{"compound": "Be13Eu", "space_group": "Fm-3c", "method": "DFT (r2SCAN)", "shear modulus [GPa]": 126, "Young's modulus E [GPa]": 268, "Poisson ratio": 0.07, "crystallographic density Dx [g/cm³]": 3.28, "incompressibility K [GPa]": 103, "universal anisotropy factor AU": 0.02, "expt.": "density = 3.282 g/cm³ (X-ray density)"}
{"compound": "YPd9Au2", "space_group": "P4/mmm", "method": "DFT (r2SCAN)", "shear modulus [GPa]": 47.1, "Young's modulus E [GPa]": 129, "Poisson ratio": 0.37, "crystallographic density Dx [g/cm³]": 12.4, "incompressibility K [GPa]": 161, "universal anisotropy factor AU": 1.3}